We ran r²SCAN+rVV10 on the reaction O-H* + PCl3 → O-PCl2* + HCl on amorphous Al2O3 with 7.2×10¹⁴ OH/cm² (1.11 nm² periodic slab model) (remark: one patch of a glass that a learned potential made; other bonds change too; the slab has a lower form) and found that its length of the new P-O bond in the product is 1.53 Å.